Calculated properties

With harmonic transition-state theory on r2SCAN+rVV10//rev-vdW-DF2, we obtain for the reaction SiH4* → SiH3* + H* on Ni/Si-terminated NiSi(111) precovered with 1.9 Me-amd per nm² (1.54 nm² cell, Me-amd: N,N'-dimethylacetamidinate) (remark: the same calculation in rev-vdW-DF2 missed its lab check on clean surfaces' barriers; an adsorbed state may be short-lived; the search may have missed a lower arrangement of the layer) a base-10 logarithm of the forward reaction rate constant in s⁻¹ at 200 °C of 9.5, a base-10 logarithm of the forward reaction rate constant in s⁻¹ at 300 °C of 9.7 and a base-10 logarithm of the forward reaction rate constant in s⁻¹ at 400 °C of 9.8.
Calculations on CH3OH* → CH2OH* + H* on Mo(321) already carrying 6.3 × 10¹⁴ I adatoms/cm² (supercell area of 1.11 nm²) with harmonic transition-state theory on optB88-vdW//rev-vdW-DF2 (remark: the same calculation in rev-vdW-DF2 missed its lab check on clean surfaces' barriers; the layer rearranges into a higher form than its reference, and a lower one may exist) yield a base-10 logarithm of the forward reaction rate constant in s⁻¹ at 200 °C of 1.4, a base-10 logarithm of the forward reaction rate constant in s⁻¹ at 300 °C of 3.3, a base-10 logarithm of the forward reaction rate constant in s⁻¹ at 400 °C of 4.6, a log10 of the reverse reaction rate per site in s⁻¹ at unit coverages and 300 °C of 3.9 and a log10(reaction probability per collision from the gas) at 300 °C, site blocking by the layer ignored of -6.8.
Calculations on the reaction CHCCHCC* → CHCC* + CHC* on Al/Co-terminated CoAl(110) precovered with 6.6 O per nm² (0.91 nm² cell) with harmonic transition-state theory on RPBE//rev-vdW-DF2 (remark: the layer rearranges into a higher form than its reference, and a lower one may exist; the barrier may be far too high, as the top wasn't joined to the reactant; no saddle, as the path falls straight to the products) yield a base-10 logarithm of the forward reaction rate constant in s⁻¹ at 200 °C of 0.7, a base-10 logarithm of the forward reaction rate constant in s⁻¹ at 300 °C of 3.0, a base-10 logarithm of the forward reaction rate constant in s⁻¹ at 400 °C of 4.7 and a log10 of the reverse reaction rate per site in s⁻¹ at unit coverages and 300 °C of -2.8.
Calculations on MoOCl4* dissociation to MoOCl3* + Cl* on the (112) face of Si-terminated tetragonal MoSi2 carrying 3.2 N(CH3)2 per nm² (supercell area of 1.24 nm²) with harmonic transition-state theory on optB88-vdW//rev-vdW-DF2 (remark: the same calculation in rev-vdW-DF2 missed its lab check on clean surfaces' barriers; the barrier may be too high, as the path starts above the reactants' lowest state; the surface itself rearranges; may be too fast, as any rise to the separated fragments isn't counted) yield a base-10 logarithm of the forward reaction rate constant in s⁻¹ at 200 °C of 7.7, a base-10 logarithm of the forward reaction rate constant in s⁻¹ at 300 °C of 8.3, a base-10 logarithm of the forward reaction rate constant in s⁻¹ at 400 °C of 8.8 and a log10(reaction probability per collision from the gas) at 300 °C, site blocking by the layer ignored of 0.0.
Calculations on the reaction Co(acac)3* → Co(CH3C(O)CHC(CH2)O)(acac)2* + H* on Si-terminated CoSi2(111) precovered with 6.1 Co per nm² (1.49 nm² cell, acac: acetylacetonate) with harmonic transition-state theory on r2SCAN+rVV10//rev-vdW-DF2 (remark: the same calculation in rev-vdW-DF2 missed its lab check on clean surfaces' barriers; may include the slab's own magnetism; the barrier may be too high, as the path starts above the reactants' lowest state; may be too fast, as any rise to the separated fragments isn't counted) yield a base-10 logarithm of the forward reaction rate constant in s⁻¹ at 200 °C of 7.5, a base-10 logarithm of the forward reaction rate constant in s⁻¹ at 300 °C of 8.4 and a base-10 logarithm of the forward reaction rate constant in s⁻¹ at 400 °C of 9.1.
With harmonic transition-state theory on RPBE//rev-vdW-DF2, we obtain for RuCl2(CO)3* → RuCl(CO)3* + Cl* on Ru(0001) already carrying 11.8 × 10¹⁴ Si adatoms/cm² (supercell area of 1.02 nm²) (remark: the surface itself rearranges; an adsorbed state may be short-lived; it may split as it lands; the layer has a lower arrangement that the search missed; an earlier saddle may be higher; may be too fast, as any rise to the separated fragments isn't counted) a base-10 logarithm of the forward reaction rate constant in s⁻¹ at 200 °C of 12.7, a base-10 logarithm of the forward reaction rate constant in s⁻¹ at 300 °C of 12.7 and a base-10 logarithm of the forward reaction rate constant in s⁻¹ at 400 °C of 12.7.
With harmonic transition-state theory on rev-vdW-DF2, we obtain for the reaction Cu(hfac)(vtms)* + H* → Cu(vtms)* + Hhfac* on Al-terminated θ-CuAl2(001) precovered with 13.7 H per nm² (1.83 nm² cell, Hhfac: hexafluoroacetylacetone (enol), hfac: hexafluoroacetylacetonate, vtms: vinyltrimethylsilane, SiC5H12) (remark: this method missed its lab check on clean surfaces' barriers; the surface itself rearranges; the layer rearranges into a higher form than its reference, and a lower one may exist; it may split as it lands; may include a further rebuilding of the surface; may be too fast, as any rise to the separated fragments isn't counted) a log10 of the forward reaction rate per site in s⁻¹ at unit coverages and 200 °C of -6.3, a log10 of the forward reaction rate per site in s⁻¹ at unit coverages and 300 °C of -2.8 and a log10 of the forward reaction rate per site in s⁻¹ at unit coverages and 400 °C of -0.3.
With harmonic transition-state theory on r2SCAN+rVV10//rev-vdW-DF2, we obtain for the surface reaction Rh(cyclo[CCHCHCHCH])(CO)2_ads → Rh(CO)2_ads + cyclo[CCHCHCHCH]_ads on Rh(211) (remark: the same calculation in rev-vdW-DF2 missed its lab check on barriers; an adsorbate's ring lies on the surface, and has nearly left its metal; the saddle has no imaginary mode on a rigid slab; the barrier may be too low, as DFT didn't follow the whole path; the slab's lower magnetic state isn't used) a base-10 logarithm of the forward reaction rate constant in s⁻¹ at 200 °C of 4.9, a base-10 logarithm of the forward reaction rate constant in s⁻¹ at 300 °C of 6.2 and a base-10 logarithm of the forward reaction rate constant in s⁻¹ at 400 °C of 7.2.
With harmonic transition-state theory on RPBE//rev-vdW-DF2, we obtain for the decomposition of surface-bound SiI2CH3 to surface-bound CH3 and SiI2 on silicon-terminated Mo5Si3(110) a base-10 logarithm of the forward reaction rate constant in s⁻¹ at 200 °C of 1.5, a base-10 logarithm of the forward reaction rate constant in s⁻¹ at 300 °C of 3.5, a base-10 logarithm of the forward reaction rate constant in s⁻¹ at 400 °C of 4.8 and a log10 of the reverse reaction rate per site in s⁻¹ at unit coverages and 300 °C of 1.8.
With harmonic transition-state theory on optB88-vdW//rev-vdW-DF2, we obtain for the reaction AlH3(N(CH3)3)* → AlH2(N(CH3)3)* + H* on Al/Ni-terminated NiAl(110) precovered with 3.2 PF3 per nm² (supercell area of 0.94 nm²) (remark: the same calculation in rev-vdW-DF2 missed its lab check on clean surfaces' barriers; may be too fast, as any rise to the separated fragments isn't counted) a base-10 logarithm of the forward reaction rate constant in s⁻¹ at 200 °C of 12.8, a base-10 logarithm of the forward reaction rate constant in s⁻¹ at 300 °C of 12.9, a base-10 logarithm of the forward reaction rate constant in s⁻¹ at 400 °C of 12.9 and a log10(reaction probability per collision from the gas) at 300 °C, site blocking by the layer ignored of 0.0.
With harmonic transition-state theory on RPBE//rev-vdW-DF2, we obtain for the reaction Ir(EtCp)(cod)* + O* → Ir(cod)* + cyclo[C(CH2CH3)(O)CHCHCHCH]* on Ir(211) (cod: 1,5-cyclooctadiene) (remark: an adsorbate's ring lies on the surface, and has nearly left its metal; the saddle is only one stage's, and another may be higher; the barrier may be far too high, as the path may not begin at the reactant's lowest pose; DFT didn't follow the whole path) a log10 of the forward reaction rate per site in s⁻¹ at unit coverages and 200 °C of -7.5, a log10 of the forward reaction rate per site in s⁻¹ at unit coverages and 300 °C of -3.9 and a log10 of the forward reaction rate per site in s⁻¹ at unit coverages and 400 °C of -1.4.
Calculations on Al(CH3)3Cl* dissociating to Al(CH3)2Cl* + CH3* on Al/Cu-terminated η2 CuAl(001) in the b < c < a axis convention with harmonic transition-state theory on RPBE//rev-vdW-DF2 (remark: further bonds break past the saddle) yield a base-10 logarithm of the forward reaction rate constant in s⁻¹ at 200 °C of 7.6, a base-10 logarithm of the forward reaction rate constant in s⁻¹ at 300 °C of 8.3, a base-10 logarithm of the forward reaction rate constant in s⁻¹ at 400 °C of 8.8 and a log10 of the reverse reaction rate per site in s⁻¹ at unit coverages and 300 °C of 2.8.
Calculations on CCHCH2CHC(ads) → CCHCHCHC(ads) + H(ads) on the Pt(111) surface with harmonic transition-state theory on rev-vdW-DF2 (remark: this method missed its lab check on barriers) yield a base-10 logarithm of the forward reaction rate constant in s⁻¹ at 200 °C of 2.5, a base-10 logarithm of the forward reaction rate constant in s⁻¹ at 300 °C of 4.4, a base-10 logarithm of the forward reaction rate constant in s⁻¹ at 400 °C of 5.7 and a log10 of the reverse reaction rate per site in s⁻¹ at unit coverages and 300 °C of 3.0.
Calculations on the reaction SiH3N(CH3)2* → N(CH3)2* + SiH3* on Si-terminated MnP-type RhSi(011) (axes b < a < c) precovered with 7.6 Cl per nm² (supercell area of 1.58 nm²) with harmonic transition-state theory on r2SCAN+rVV10//rev-vdW-DF2 (remark: the same calculation in rev-vdW-DF2 missed its lab check on clean surfaces' barriers; the layer rearranges into a higher form than its reference, and a lower one may exist; may be too fast, as any rise to the separated fragments isn't counted) yield a base-10 logarithm of the forward reaction rate constant in s⁻¹ at 200 °C of 7.8, a base-10 logarithm of the forward reaction rate constant in s⁻¹ at 300 °C of 8.7 and a base-10 logarithm of the forward reaction rate constant in s⁻¹ at 400 °C of 9.3.
Calculations on the reaction ZrCp2Cl2* + AlI3* → ZrCp2Cl* + AlClI3* on Al-terminated D023-ZrAl3(110) with harmonic transition-state theory on rev-vdW-DF2 (remark: this method missed its lab check on barriers; a lower minimum lies just before the saddle; only an estimate, as no saddle converged; further bonds break past the saddle) yield a log10 of the forward reaction rate per site in s⁻¹ at unit coverages and 200 °C of 6.9, a log10 of the forward reaction rate per site in s⁻¹ at unit coverages and 300 °C of 8.1 and a log10 of the forward reaction rate per site in s⁻¹ at unit coverages and 400 °C of 8.9.
Calculations on the reaction cyclo[CH2CH2CH2CH2CH2CH2]* → cyclo[CH2CH2CH2CH2CH2CH]* + H* on Si/Ti-terminated Ti5Si3(0001) with harmonic transition-state theory on rev-vdW-DF2 (remark: this method missed its lab check on barriers; the program warned about an electronic state) yield a base-10 logarithm of the forward reaction rate constant in s⁻¹ at 200 °C of 8.3, a base-10 logarithm of the forward reaction rate constant in s⁻¹ at 300 °C of 8.9, a base-10 logarithm of the forward reaction rate constant in s⁻¹ at 400 °C of 9.4, a log10 of the reverse reaction rate per site in s⁻¹ at unit coverages and 300 °C of -5.5 and a log10 of the fraction of gas-phase collisions with the surface that lead to reaction at 300 °C of -0.7.
With harmonic transition-state theory on r2SCAN+rVV10//rev-vdW-DF2, we obtain for the reaction SiN(CH2CH(CH3)(O))(CH3)2* → dmap* + Si* on Ni(111) (dmap: 1-dimethylamino-2-propoxide) (remark: the same calculation in rev-vdW-DF2 missed its lab check on barriers) a base-10 logarithm of the forward reaction rate constant in s⁻¹ at 200 °C of 9.2, a base-10 logarithm of the forward reaction rate constant in s⁻¹ at 300 °C of 9.9, a base-10 logarithm of the forward reaction rate constant in s⁻¹ at 400 °C of 10.5 and a log10 of the reverse reaction rate per site in s⁻¹ at unit coverages and 300 °C of 6.5.
With harmonic transition-state theory on r2SCAN+rVV10//rev-vdW-DF2, we obtain for the reaction SiH3CH3* → SiH2CH3* + H* on Si-terminated NiSi2(111) precovered with 5.2 CH3 per nm² (1.15 nm² cell) (remark: the same calculation in rev-vdW-DF2 missed its lab check on clean surfaces' barriers) a base-10 logarithm of the forward reaction rate constant in s⁻¹ at 200 °C of 3.6, a base-10 logarithm of the forward reaction rate constant in s⁻¹ at 300 °C of 4.9, a base-10 logarithm of the forward reaction rate constant in s⁻¹ at 400 °C of 5.9, a log10 of the reverse reaction rate per site in s⁻¹ at unit coverages and 300 °C of 0.5 and a log10(reaction probability per collision from the gas) at 300 °C, site blocking by the layer ignored of -7.7.
Calculations on the reaction AlH2(Me-amd)* → AlH(Me-amd)* + H* on Al-terminated Ni2Al3(10-11) (Me-amd: N,N'-dimethylacetamidinate) with harmonic transition-state theory on r2SCAN+rVV10//rev-vdW-DF2 (remark: the same calculation in rev-vdW-DF2 missed its lab check on barriers) yield a base-10 logarithm of the forward reaction rate constant in s⁻¹ at 200 °C of 5.3, a base-10 logarithm of the forward reaction rate constant in s⁻¹ at 300 °C of 6.8, a base-10 logarithm of the forward reaction rate constant in s⁻¹ at 400 °C of 7.8, a log10 of the reverse reaction rate per site in s⁻¹ at unit coverages and 300 °C of 6.6 and a log10 of the fraction of gas-phase collisions with the surface that lead to reaction at 300 °C of 0.0.
Calculations on the reaction Si2H6* → 2 SiH3* on Ru/Si-terminated CsCl-type RuSi(110) precovered with 14.4 Si per nm² (0.97 nm² cell) with harmonic transition-state theory on r2SCAN+rVV10//rev-vdW-DF2 (remark: the same calculation in rev-vdW-DF2 missed its lab check on clean surfaces' barriers; the surface itself rearranges) yield a base-10 logarithm of the forward reaction rate constant in s⁻¹ at 200 °C of -0.8, a base-10 logarithm of the forward reaction rate constant in s⁻¹ at 300 °C of 1.4, a base-10 logarithm of the forward reaction rate constant in s⁻¹ at 400 °C of 3.0, a log10 of the reverse reaction rate per site in s⁻¹ at unit coverages and 300 °C of -3.5 and a log10 of the fraction of gas-phase collisions with the surface that lead to reaction at 300 °C of -10.9.
Calculations on bond scission in SiFI3* yielding SiFI2* + I* on Si-terminated HfSi(210) (axes chosen so that b < c < a) with harmonic transition-state theory on RPBE//rev-vdW-DF2 (remark: an adsorbate has partly split; it probably has a faster way to split; no saddle, as the path falls straight to the products) yield a base-10 logarithm of the forward reaction rate constant in s⁻¹ at 200 °C of 9.6, a base-10 logarithm of the forward reaction rate constant in s⁻¹ at 300 °C of 10.0 and a base-10 logarithm of the forward reaction rate constant in s⁻¹ at 400 °C of 10.3.
With harmonic transition-state theory on r2SCAN+rVV10//rev-vdW-DF2, we obtain for MoO2Br2(a) → MoOBr2(a) + O(a) on Si-terminated Mo3Si(110) predosed to a coverage of 17.7 Mo atoms/nm² (supercell area of 1.35 nm²) (remark: the same calculation in rev-vdW-DF2 missed its lab check on clean surfaces' barriers; it may split as it lands; the barrier may be too high, as the path starts above the reactants' lowest state; may be too fast, as any rise to the separated fragments isn't counted) a base-10 logarithm of the forward reaction rate constant in s⁻¹ at 200 °C of 7.5, a base-10 logarithm of the forward reaction rate constant in s⁻¹ at 300 °C of 8.3 and a base-10 logarithm of the forward reaction rate constant in s⁻¹ at 400 °C of 9.0.
With harmonic transition-state theory on optB88-vdW//rev-vdW-DF2, we obtain for the reaction SiHCl3* → SiCl3* + H* on Si-terminated IrSi(011) (axes b < a < c) precovered with 5.1 F per nm² (1.57 nm² cell) (remark: the same calculation in rev-vdW-DF2 missed its lab check on clean surfaces' barriers; may be too fast, as any rise to the separated fragments isn't counted) a base-10 logarithm of the forward reaction rate constant in s⁻¹ at 200 °C of 7.9, a base-10 logarithm of the forward reaction rate constant in s⁻¹ at 300 °C of 8.7 and a base-10 logarithm of the forward reaction rate constant in s⁻¹ at 400 °C of 9.2.
With harmonic transition-state theory on r2SCAN+rVV10//rev-vdW-DF2, we obtain for the surface step H2* → 2 H* over mixed Co/Si-terminated CoSi(100) carrying 17.9 H per nm² (supercell area of 1.17 nm²) (remark: the same calculation in rev-vdW-DF2 missed its lab check on clean surfaces' barriers; getting through the layer probably has a higher barrier; the slab's lower magnetic state isn't used) a base-10 logarithm of the forward reaction rate constant in s⁻¹ at 200 °C of 10.9, a base-10 logarithm of the forward reaction rate constant in s⁻¹ at 300 °C of 10.7, a base-10 logarithm of the forward reaction rate constant in s⁻¹ at 400 °C of 10.6, a log10 of the reverse reaction rate per site in s⁻¹ at unit coverages and 300 °C of 12.9 and a log10(reaction probability per collision from the gas) at 300 °C, site blocking by the layer ignored of -1.1.
Calculations on the bond-breaking step that turns adsorbed Hf(NH)Cl2 into adsorbed Hf(NH)Cl plus chlorine adatom on Hf/N-terminated HfN(100) with harmonic transition-state theory on optB88-vdW//rev-vdW-DF2 (remark: the same calculation in rev-vdW-DF2 missed its lab check on barriers) yield a base-10 logarithm of the forward reaction rate constant in s⁻¹ at 200 °C of 8.0, a base-10 logarithm of the forward reaction rate constant in s⁻¹ at 300 °C of 8.8, a base-10 logarithm of the forward reaction rate constant in s⁻¹ at 400 °C of 9.4 and a log10 of the reverse reaction rate per site in s⁻¹ at unit coverages and 300 °C of 7.4.
Calculations on Ta(CH3O)5(NH)* + H* → Ta(CH3O)4(NH)* + CH3OH* on the N-terminated ε-TaN(10-11) surface with harmonic transition-state theory on RPBE//rev-vdW-DF2 (remark: a much lower path may exist; further bonds break past the saddle) yield a log10 of the forward reaction rate per site in s⁻¹ at unit coverages and 200 °C of -11.3, a log10 of the forward reaction rate per site in s⁻¹ at unit coverages and 300 °C of -7.0, a log10 of the forward reaction rate per site in s⁻¹ at unit coverages and 400 °C of -4.0 and a log10 of the reverse reaction rate per site in s⁻¹ at unit coverages and 300 °C of -3.6.
Calculations on the reaction Si2H6* → 2 SiH3* on Si-terminated tetragonal WSi2(112) precovered with 8.0 Cl per nm² (1.24 nm² cell) with harmonic transition-state theory on RPBE//rev-vdW-DF2 (remark: the surface itself rearranges; the layer has a lower arrangement that the search missed; may include a further rebuilding of the surface; no saddle, and the path may rise further; the reactant is unbound in this method, so this means little) yield a base-10 logarithm of the forward reaction rate constant in s⁻¹ at 200 °C of -15.5, a base-10 logarithm of the forward reaction rate constant in s⁻¹ at 300 °C of -10.3 and a base-10 logarithm of the forward reaction rate constant in s⁻¹ at 400 °C of -6.5.
Calculations on Si3H8* + Br* → SiH3SiH2SiH2* + HBr* on NbSi2(10-12) (Si termination, precovered with 6.5 Br per nm²) (supercell area of 1.53 nm²) with harmonic transition-state theory on optB88-vdW//rev-vdW-DF2 (remark: the same calculation in rev-vdW-DF2 missed its lab check on clean surfaces' barriers; the surface itself rearranges; an adsorbed state may be short-lived; the layer rearranges into a higher form than its reference, and a lower one may exist; only an estimate, as no saddle converged) yield a log10 of the forward reaction rate per site in s⁻¹ at unit coverages and 200 °C of -11.0, a log10 of the forward reaction rate per site in s⁻¹ at unit coverages and 300 °C of -7.0, a log10 of the forward reaction rate per site in s⁻¹ at unit coverages and 400 °C of -4.3 and a log10 of the reverse reaction rate per site in s⁻¹ at unit coverages and 300 °C of -0.5.
With harmonic transition-state theory on RPBE//rev-vdW-DF2, we obtain for the reaction SiH3N(CH3)2* → SiH2N(CH3)2* + H* on Ni-terminated δ-Ni2Si(100) (axes b < a < c) precovered with 2.9 CH2CHCH2 per nm² (1.05 nm² cell) (remark: the layer rearranges into a higher form than its reference, and a lower one may exist; it may split as it lands; may be too fast, as any rise to the separated fragments isn't counted) a base-10 logarithm of the forward reaction rate constant in s⁻¹ at 200 °C of 12.2, a base-10 logarithm of the forward reaction rate constant in s⁻¹ at 300 °C of 12.4 and a base-10 logarithm of the forward reaction rate constant in s⁻¹ at 400 °C of 12.5.
Calculations on the reaction AlH(CH3)2* → Al(CH3)2* + H* on Al/Rh-terminated RhAl(110) precovered with 3.0 CH2CHCH2 per nm² (1.01 nm² cell) with harmonic transition-state theory on optB88-vdW//rev-vdW-DF2 (remark: the same calculation in rev-vdW-DF2 missed its lab check on clean surfaces' barriers) yield a base-10 logarithm of the forward reaction rate constant in s⁻¹ at 200 °C of 11.5, a base-10 logarithm of the forward reaction rate constant in s⁻¹ at 300 °C of 11.8, a base-10 logarithm of the forward reaction rate constant in s⁻¹ at 400 °C of 12.0, a log10 of the reverse reaction rate per site in s⁻¹ at unit coverages and 300 °C of 10.4 and a log10(reaction probability per collision from the gas) at 300 °C, site blocking by the layer ignored of 0.0.
With harmonic transition-state theory on RPBE//rev-vdW-DF2, we obtain for the reaction Al(acac)* → Al* + acac* on Co(0001) (acac: acetylacetonate) (remark: DFT didn't follow the whole path) a base-10 logarithm of the forward reaction rate constant in s⁻¹ at 200 °C of -17.2, a base-10 logarithm of the forward reaction rate constant in s⁻¹ at 300 °C of -12.4, a base-10 logarithm of the forward reaction rate constant in s⁻¹ at 400 °C of -8.9 and a log10 of the reverse reaction rate per site in s⁻¹ at unit coverages and 300 °C of 10.7.